* C interstitial near the nitrided SiO2–4H-SiC(11-20) interface, 0.9 Å into the 4H-SiC from interface 2, bonded to 1 O at charge +2, bonded to 1 N + 3 Si at charge -2: HSE06 (remark: one site in one model) net spin polarization N↑ − N↓ in charge state -2 0.00 μB, shortest bond length of the C atom, to N, charge state -2 1.496 Å, IAO partial charge on C (charge state -2) -0.74 e
* substitutional N on an O site with added H near the amorphous SiO2/amorphous InGaZnO4 interface, distance from interface 2 into the amorphous InGaZnO4: 6.3 Å: HSE06 (remark: one site in one model) net spin polarization N↑ − N↓ in charge state 0 0.00 μB